Simulation summary

## amorphous SiO2 with 4.1 OH per nm², reaction [C2H3O2]* + Hf(MeCp)2Me(OMe) → Me* + [C2H3O2]Hf(MeCp)2(OMe) (Hf(MeCp)2Me(OMe) = methoxo(methyl)bis(methylcyclopentadienyl)hafnium) at a full inhibitor layer of acetic acid (bound by AcOH + OH* → C2H3O2* + H2O; 3.4 per nm²), 1.45 nm² cell
ωB97M-V//r2SCAN+rVV10 results
remark: not checked against measurements; an unconfirmed saddle; one patch of a glass that a learned potential made; the slab has a lower form
transition-state energy relative to the separated reactants: 0.89 eV
activation barrier relative to the adsorbed state: 1.87 eV